First-principles data

trigonal NaTlPuCl$_6$ in P$\bar{3}$1c, no. 163 by r2SCAN+rVV10 => absolute local spin moment on Pu including SOC 3.68 μB, total spin mag. moment incl. SO coupling 3.86 μB per formula unit
monoclinic Pu$_2$Mo$_3$Si$_4$ in P2$_1$/c, no. 14 by r2SCAN meta-GGA => absolute local spin moment on Pu including SOC 4.36 μB, total spin mag. moment incl. SO coupling 9.08 μB per formula unit
monoclinic Na$_3$La$_2$PaS$_6$ in C2/m, no. 12 by r2SCAN meta-GGA => absolute local spin moment on Pa including SOC 0.96 μB
monoclinic TlNiTc$_2$O$_8$ in C2/m, no. 12 by r2SCAN+U => absolute local spin moment on Ni including SOC 1.62 μB, absolute local spin moment on Tc including SOC 0.18 μB, total spin mag. moment incl. SO coupling 1.00 μB per formula unit
monoclinic Tl$_3$Ce$_2$NpS$_6$ in C2/m, no. 12 by r2SCAN+rVV10 => absolute local spin moment on Ce including SOC 1.01 μB, absolute local spin moment on Np including SOC 3.44 μB, total spin mag. moment incl. SO coupling 5.85 μB per formula unit
cubic WCr$_3$ in Fm$\bar{3}$m, no. 225 by r2SCAN meta-GGA => absolute local spin moment on W including SOC 0.72 μB, total spin mag. moment incl. SO coupling 0.06 μB per formula unit
tetragonal TaCo$_2$Ir in P4/mmm, no. 123 by r2SCAN meta-GGA => absolute local spin moment on Ta including SOC 0.23 μB, absolute local spin moment on Co including SOC 1.03 μB, total spin mag. moment incl. SO coupling 1.61 μB per formula unit
monoclinic K$_2$PaTiTe$_4$ in P2/m, no. 10 by r2SCAN+rVV10 => absolute local spin moment on Pa including SOC 1.02 μB, absolute local spin moment on Ti including SOC 1.43 μB
Cs2AgPuBr6 in Fm-3m by r2SCAN+rVV10 => absolute local spin moment on Pu including SOC 4.63 μB
monoclinic FePd$_6$Pt$_3$ in P2$_1$/m, no. 11 by r2SCAN meta-GGA => absolute local spin moment on Fe including SOC 3.54 μB, absolute local spin moment on Pt including SOC 0.18 μB, total spin mag. moment incl. SO coupling 5.60 μB per formula unit
1:2 ordered perovskite barium cobalt tantalate by r2SCAN+U => absolute local spin moment on Co including SOC 2.65 μB
orthorhombic NaU$_2$O$_2$Br$_6$ in Immm, no. 71 by r2SCAN+rVV10 => absolute local spin moment on U including SOC 1.14 μB
orthorhombic Ce$_3$PuO$_7$ in Cmcm, no. 63 by r2SCAN+U => absolute local spin moment on Pu including SOC 3.39 μB, total spin mag. moment incl. SO coupling 5.81 μB per formula unit
trigonal GdScAu$_2$Ge$_2$ in P3m1, no. 156 by r2SCAN meta-GGA => absolute local spin moment on Gd including SOC 7.04 μB
Pa2N2Po in I4/mmm by r2SCAN meta-GGA => absolute local spin moment on Pa including SOC 0.54 μB, total spin mag. moment incl. SO coupling 1.85 μB per formula unit
orthorhombic FeCoPt$_2$ in Cmmm, no. 65 by r2SCAN meta-GGA => absolute local spin moment on Fe including SOC 3.34 μB, absolute local spin moment on Co including SOC 2.19 μB, absolute local spin moment on Pt including SOC 0.40 μB, total spin mag. moment incl. SO coupling 6.08 μB per formula unit